Simulation summary

(CH₃)₃CNH₂* → CH₃C(CH₂)(CH₃)NH₂* + H* on acac-precovered Rh(111) (1.9 acac/nm²) (1.57 nm² cell, acac: acetylacetonate) was studied in harmonic transition-state theory on rev-vdW-DF2 (remark: this method missed its lab check on clean surfaces' barriers; may be too fast, as any rise to the separated fragments isn't counted), where its lg(k_fwd/s⁻¹) at 200 °C equals 6.9, its lg(k_fwd/s⁻¹) at 300 °C equals 7.9 and its lg(k_fwd/s⁻¹) at 400 °C equals 8.6.
Ag incorporated on the Te sublattice in paratellurite (tellurium dioxide) was studied in r2SCAN with HSE06 band edges, where its E_ZPL (hole capture, initial charge -3) equals 2.13 eV, its Franck–Condon relaxation energy on hole trapping by the -3 charge state equals 0.78 eV and its classical hole capture barrier (q = -3) equals 0.57 eV.
Within r2SCAN, a Ga atom (bonded to 5 O at 1.85 to 1.97 Å) in amorphous In-Ga-Zn oxide (In:Ga:Zn = 1:4:1) (defect-free, quenched sample 4) (remark: such values missed their lab check; a learned potential made the glass) is found to have a ⁷¹Ga quadrupole coupling constant (C_Q) of 13.3 MHz and a η (EFG) of 0.15.
gaseous AlF3(py) (name: trifluoro(pyridine)aluminium) was studied in binary-encounter-Bethe (BEB) theory on G0W0 levels//ωB97X-D3(BJ) (remark: not checked against measurements), where its electron-impact TICS at 12 eV equals 0.0988 Å², its electron-impact TICS at 15 eV equals 0.949 Å², its electron-impact TICS at 20 eV equals 4.18 Å², its electron-impact TICS at 30 eV equals 9.83 Å², its electron-impact TICS at 50 eV equals 15.4 Å² and its electron-impact TICS at 70 eV equals 17.2 Å².
Within HSE06-D3(BJ)//r2SCAN+rVV10, the reaction As(CH3)3(g) → As(CH3)2* + CH3* (dissociative adsorption; As(CH3)2 goes to the Sb atom and CH3 to the Ga atom) at two bonded surface atoms (bare Ga and bare Sb) on bare GaSb(110) surface (periodic surface cell, 1.58 nm²) (remark: not checked against measurements; one fragment hasn't reached its own site; other bonds change too) is found to have an E(product) − E(separated reactants) of 1.19 eV.
Within scalar-relativistic CCSD(T), a pair of neutral Re and Tl atoms in vacuum (lowest state found, impact parameter b = 0, vs. E_cm) (remark: not checked against measurements; lacks spin-orbit coupling, which matters here) is found to have a minimum approach distance at an energy of 10 eV of 1.853 Å, a minimum approach distance at an energy of 30 eV of 1.594 Å and a minimum approach distance at an energy of 100 eV of 1.292 Å.
A complex of a Si-on-C antisite and vanadium incorporated on the Si sublattice in 4H-silicon carbide (4H polytype, charge -1, spin 1, on the quasi-cubic site of C and the quasi-cubic site of Si, about C3v symmetry, nucleus: V with 4 C at 2.00 to 2.42 Å and 4 Si at 2.28 to 2.65 Å, part of the defect and with the most spin) was studied in PBEsol on HSE06 geometries (remark: not checked against measurements), where its quadrupole coupling constant e²qQ/h for ⁵¹V equals 1.64 MHz.
N on O's site next to Ti on Mg's site in MgO (Fm-3m) (charge -1, spin 1, about C2 symmetry, nucleus: N with 5 Mg at 2.05 to 2.07 Å and 1 Ti at 2.08 Å, part of the defect, 2.08 Å from the atom with the most spin) was studied in HSE06, where its p-orbital spin population in the atom's PAW sphere equals 0.001 electrons.
Within ωB97M-V//ωB97X-D3(BJ), the gas-phase dissociation Se(NHMe)(NEtMe)⁺ → Se(NEtMe)⁺ + NHMe (remark: not checked against measurements; the ion is at best metastable) is found to have an E_diss at 0 K of 2.39 eV.
Within r2SCAN+rVV10, the etch step (*Ge)(*GeCl)(*Si)SiCl → (*Ge)(*Si)SiCl2 + *Ge (Cl moving from its neighbour; once the site has reacted with 1 Cl2) on bare Si0.5Ge0.5(100), with buckled dimers (p(2×2)) (1.22 nm² cell) (remark: one random arrangement of the alloy; so low a frequency is only rough) is found to have a lower limit of the transition-state imaginary vibrational frequency of 121 1/cm.
An O atom (bonded to 2 In, 1 Ga and 1 Zn; 2.37 Å from the defect) at interstitial H (charge +1; as a hydroxyl; nearest metals In at 2.6 Å, In at 2.7 Å, In at 2.7 Å, Zn at 2.9 Å and Ga at 2.9 Å) in amorphous phase of In-Ga-Zn-O with 5:1:6 cation stoichiometry was studied in r2SCAN (remark: not checked against measurements; a learned potential made the glass; includes a lasting rearrangement of the glass; without the cell's charged background, about 0.2 eV higher per unit of positive charge; with the core hole its sign may differ), where its initial-state O 1s core-level binding energy shift relative to the O average in the defect-free film equals 0.47 eV and its initial-state contribution to the O 1s binding energy shift, referenced to the same atom with no defect present equals 0.08 eV.
A complex of Al incorporated on the Ti sublattice and a H interstitial in anatase (titania) (charge +1, spin 1/2, about Cs symmetry, nucleus: Ti with 6 O at 1.85 to 2.08 Å, 2.08 Å from the atom with the most spin) was studied in PBEsol on HSE06 geometries (remark: a lower, rearranged state exists), where its isotropic HFCC of titanium-47 equals 2.60 MHz, its A_dip(⁴⁷Ti) (A∥ = A_iso + 2A_dip) equals -0.15 MHz, its e²qQ/h of ⁴⁷Ti equals 17.2 MHz and its Voronoi spin population of the atom equals -0.021 electrons.
Within r2SCAN, a complex of Mg incorporated on the Zr sublattice and N incorporated on the O sublattice in monoclinic zirconium oxide (P2₁/c, no. 14) (O site (3 × Zr, 2.05–2.16 Å), q = +3) (remark: such values missed their lab check) is found to have a ΔE_B(O 1s) w.r.t. perfect bulk (initial-state approx., 1 atom, 1.3 Å from defect center) of 4.42 eV, a ΔE_B(O 1s) w.r.t. perfect bulk (initial-state approx., 1 atom, 1.4 Å from defect center) of 4.47 eV, a ΔE_B(O 1s) w.r.t. perfect bulk (initial-state approx., 1 atom, 2.4 Å from defect center) of 0.41 eV, a ΔE_B(O 1s) w.r.t. perfect bulk (initial-state approx., 1 atom, 2.7 Å from defect center) of 0.14 eV, an initial-state O 1s BE shift vs. pristine bulk (one atom at 2.9 Å from the defect center, lower-valued of 2 distinct environments there) of 0.06 eV and an initial-state O 1s core-level binding energy shift relative to the pristine crystal for an atom 2.9 Å from the defect center (higher value of 2 inequivalent site types at that distance) of 0.31 eV.
Within transition-state theory on ωB97M-V//r2SCAN+rVV10, the reaction O-H* + Ni(iPr-amd)2 → O-Ni(iPr-amd)* + HiPr-amd (first ligand exchange; iPr-amd = N,N'-diisopropylacetamidinato) on hydroxylated α-Al₂O₃ substrate, (0001) face, bridging OH site density 15.3 nm⁻² (periodic surface cell, 1.37 nm²) (remark: r2SCAN+rVV10 missed its lab check on barriers; a higher saddle may lie on the way; a spin crossing wasn't calculated; crowded by its periodic images; the products lie above the transition state) is found to have a log10 k_ads→TS (k in s⁻¹) at 100 °C of 8.1, a log10 k_ads→TS (k in s⁻¹) at 200 °C of 9.2, a log10 k_ads→TS (k in s⁻¹) at 300 °C of 9.9 and a log10 k_ads→TS (k in s⁻¹) at 400 °C of 10.4.
the aqueous reaction NH2OH + H16Si10 (SMILES [SiH2]1[SiH]2[SiH2][SiH]3[SiH2][SiH]1[SiH2][SiH]([SiH2]2)[SiH2]3) → H19NOSi10 (SMILES NO[SiH2][SiH]1[SiH2][SiH]2[SiH2][SiH2][SiH2][SiH]([SiH2]1)[SiH2]2) (1 M in pure H2O, no dissociation, no explicit solvent waters) was studied in ωB97M-V/SMD//B3LYP-D4 (remark: checked against only a few measurements), where its ΔG of reaction (25 °C) equals -22.8 kJ mol⁻¹ and its electronic energy of reaction equals -56.8 kJ mol⁻¹.
Within r2SCAN on r2SCAN+rVV10 geometries, the reaction Hf-O + HBr → Hf-Br + H-O of one molecule with one Hf-O bond in HfSiO₄ in non-crystalline form (at one 2.01 Å bond selected for a low transition-state energy, attacked Hf coordinated by 6 O, leaving O by 1 Si and 1 Hf, Hf–O–Si angle 103°) (remark: the same calculation in r2SCAN+rVV10 missed its lab check on reaction energies; a learned potential made the glass; other bonds change too; the search is unsure in glasses with a metal; the molecule falls apart with no barrier; the attacked bond doesn't fully break) is found to have an E(product) − E(empty glass) − E(free molecule) of -0.40 eV.
Within TASK on r2SCAN geometries, In₂O₃ in the Ia-3 structure with 1.56% substitution of In by Ta (4.8×10²⁰ cm⁻³) (neutral dopant in a periodic supercell, site coordinated by 6 O, undoped r2SCAN lattice parameters, site symmetry 2, without SOC) (remark: not checked against measurements; another form is close in energy, and other methods may prefer it) is found to have a Fermi energy E_F above the conduction-band minimum (CBM) of 1.097 eV.
One impact of a neutral 25 eV C atom on monolayer of MoS2 (incident along the normal, on a line that passes 1.44 Å from S at the top and 1.89 Å from S at the top, slab at 0 K, at the moment of the greatest force on the projectile) was studied in r2SCAN molecular dynamics (remark: one trajectory, not a mean), where its F_net on the projectile equals 16.6 eV/Å, its projectile distance to the closest molybdenum atom equals 1.59 Å, its depth z of the projectile (z = 0 at the topmost host atom, z > 0 below) equals 1.13 Å and its projectile kinetic energy E_k equals 22.25 eV.
An H atom (neighbours Ga at 1.58 Å (which has 3 O), Ga at 1.89 Å (4 O), In at 2.42 Å (4 O); nearest O at 2.51 and 2.63 Å) at an O vacancy holding one H (charge 0; as H on metal; the missing O was bonded to 1 In and 3 Ga; nearest metals Ga at 1.4 Å, Ga at 2.2 Å, In at 2.3 Å, Ga at 2.7 Å and Ga at 3.3 Å) in amorphous In-Ga oxide (In:Ga = 1:2) was studied in r2SCAN (remark: a learned potential made the glass; it may ionize in a larger cell; this form is never the stable one in HSE06), where its N_s↑ − N_s↓ in the atom's PAW sphere equals 0.003 electrons.
Within r2SCAN ΔSCF, an O atom (neighbours Ga at 1.91 Å (which has 6 O), In at 2.06 Å (5 O), In at 2.12 Å (6 O)) in a-InGaO (In:Ga = 2:1) (defect-free, melt-quenched sample 5) (remark: not checked against measurements; a learned potential made the glass) is found to have a ΔBE(O 1s) relative to the O mean in the defect-free film of -0.48 eV.
An O atom (in C5H5O3Ru; bonded to 2 O) of the adsorbed product of the step O-Ru(C5H5)* + O3 → O-Ru(C5H5O3)* (earlier: RuCp2 binds at O-H and loses Cp as CpH) on (101)-oriented α-cristobalite SiO₂ with a single-silanol surface concentration of 4.9 × 10¹⁴ cm⁻² (at a coverage of 0.61/nm²) was studied in r2SCAN ΔSCF on r2SCAN+rVV10 geometries (remark: not checked against measurements; the product may have lower forms), where its initial-state part of the O 1s shift (relative to O bonded to 2 O in gaseous O3) equals -4.76 eV.
the reaction CH3CH(CH2)NC(CH3)NCH(CH3)CH3* → CH3CH(CH2)NC(CH2)NCH(CH3)CH3* + H* on Ni/Si-terminated NiSi(010) (axes b < a < c) was studied in rev-vdW-DF2 (remark: this method missed its lab check), where its activation energy from the adsorbed reactant equals 0.74 eV.
An O atom (bonded to 2 In and 1 Zn; 3.01 Å from the defect) at an O vacancy (charge +2; the missing O was bonded to 3 In; nearest metals In at 2.4 Å, In at 2.5 Å, In at 3.0 Å, Zn at 3.1 Å and In at 3.2 Å) in amorphous phase of In-Ga-Zn-O with 3:1:1 cation stoichiometry was studied in HSE06 on r2SCAN geometries (remark: such values missed their lab check; a learned potential made the glass), where its C_Q(¹⁷O) equals 6.19 MHz.
The recoil ejection of HfCl from the surface of initially bare amorphous HfO2, then modified (O replaced by 2 Cl: 2.5 per nm²) (kick along the outward normal to the group HfCl as a whole with ligands that it shared with its neighbours, which has 3 Hf-O, 3 Hf-Cl and 1 Cl-Hf bonds to the surface and whose Hf lies 3.63 Å below the highest atom, 1.19 nm² cell at 0 K, one trajectory after a recoil of 19.79 eV) was studied in r2SCAN molecular dynamics (remark: may be off, as the trajectory didn't conserve energy well; a learned potential made the glass), where its polar ejection angle θ of HfCl₄ at the moment of escape equals 11 degrees, its in-plane translational energy of HfCl₄ on leaving the surface equals 0.09 eV, its KE_rot + KE_vib of HfCl₄ as it clears the surface equals 2.63 eV, its slab kinetic energy at the moment of HfCl₄ escape equals 4.66 eV and its maximum atomic displacement in the slab as the HfCl₄ clears the surface equals 3.51 Å.
Within r2SCAN, V_Al near the interfaces of SiO₂ on polar-terminated Al₀.₂₅Ga₀.₇₅N (3.1 Å into the Al₀.₂₅Ga₀.₇₅N from interface 1, the metal face, (0001), of Al₀.₂₅Ga₀.₇₅N against SiO₂, site bonded to 4 N) (remark: one site in one model; not converged with the cell's size; the same calculation in HSE06 missed its lab check) is found to have a defect transition level (-1/-2) above E_V of Al₀.₂₅Ga₀.₇₅N of 1.35 eV.
polar orthorhombic ZrO₂ (space group 29) with cation-site Ga at 6.25% and compensating O vacancies on 1.56% of the O sublattice (biaxially strained (-1%) (111) film, single Zr₃₀Ga₂O₆₃ SQS, coherent polarization reversal, O-crossing path through Pbcm (cation planes traversed)) was studied in HSE06 on r2SCAN+rVV10 geometries (remark: not checked against measurements; the polar phase is strongly distorted), where its energy barrier for polarization reversal equals 151.1 meV per formula unit.
An O atom (bonded to 4 Zn; 2.67 Å from the defect) at interstitial H (charge -1; as H on metal; nearest metals Ga at 1.5 Å, Zn at 2.1 Å, Ga at 2.7 Å, Zn at 2.9 Å and Ga at 3.1 Å) in amorphous Ga-Zn oxide (Ga:Zn = 1:1) was studied in r2SCAN (remark: such values missed their lab check; a learned potential made the glass; usually not the lowest form at this charge; includes a lasting rearrangement of the glass), where its C_Q(¹⁷O) equals 3.36 MHz and its η (EFG) equals 0.53.
the reaction Ni(tmeda)Cl2* + H* → Ni(tmeda)Cl* + HCl* on Al-terminated Ni2Al3(10-11) (tmeda: tetramethylethylenediamine) was studied in harmonic transition-state theory on r2SCAN+rVV10//rev-vdW-DF2 (remark: the same calculation in rev-vdW-DF2 missed its lab check on barriers; the path may rise further; only an estimate, as no saddle converged), where its log10 k_fwd (s⁻¹ per site, unit coverages) at 200 °C equals -19.2, its log10 k_fwd (s⁻¹ per site, unit coverages) at 300 °C equals -13.2, its log10 k_fwd (s⁻¹ per site, unit coverages) at 400 °C equals -9.1 and its log10(k_rev/s⁻¹) at 300 °C, per site at unit coverages equals 0.8.
In–O bond cleavage in InCl₂(H₂O)-OIn(OH)₂(H₂O) (a cluster model of In₂O₃) by OH⁻ in aqueous solution (3 extra explicit H2O, [etchant] = 1 M, hydrolysis pathway) was studied in ωB97M-V/C-PCM//B3LYP-D4 (remark: this method missed its lab check; the metal has fewer neighbors than in many solids, so may react far more easily than its film; the metal may hold too few waters; ωB97M-V's barriers on metals are below measured ones; forms with a further bridge, which can be much lower, were left out), where its Gibbs free energy barrier at 25 °C (largest rise from the reactants or any preceding minimum) equals 33.0 kJ mol⁻¹ and its common logarithm of the transition-state theory (TST) rate per bond per second in 1 molar etchant at 25 °C equals 7.0.
Within HSE06 ΔSCF on r2SCAN+rVV10 geometries, a C atom (bonded to 3 H and C; one of 2 alike) of intact adsorbed ZnEt2 on a-InGaZnO₄ with OH coverage of 6.9 nm⁻² (at a coverage of 0.43/nm²) (remark: its lab check passed, but had no case like this; one small patch, and a learned potential made the glass; the surface is metastable, as it has a lower form) is found to have a C 1s core ionization energy (relative to the vacuum level of the surface with no adsorbate, calibrated using one experimental peak) of 289.14 eV.
Within optB88-vdW on rev-vdW-DF2 geometries, an ordered monolayer of the thiol C4H10S (R-SH → RS* + H*, R = butyl, H* on a surface anion) on bare rutile GeO2(110) (2.8 molecules per nm², 1 per cell) (remark: this kind of calculation missed its lab check; sensitive to the slab's thickness; such changes were mostly too negative) is found to have a ΔWF upon coating (vacuum-level offset, band bending not included) of -1.75 eV.
An O atom (neighbours Ga at 1.89 Å (which has 4 O), Zn at 1.92 Å (4 O), Zn at 2.04 Å (4 O); 3.27 Å from the defect) at interstitial H (charge -1; as H on metal; nearest metals In at 1.8 Å, In at 1.9 Å, Zn at 2.7 Å, Zn at 3.4 Å and In at 3.4 Å) in amorphous phase of In-Ga-Zn-O with 5:1:3 cation stoichiometry was studied in HSE06 ΔSCF on r2SCAN geometries (remark: not checked against measurements; a learned potential made the glass; usually not the lowest form at this charge; includes a lasting rearrangement of the glass; without the cell's charged background, about 0.2 eV higher per unit of positive charge), where its ΔBE(O 1s) relative to the O mean in the defect-free film equals 0.08 eV.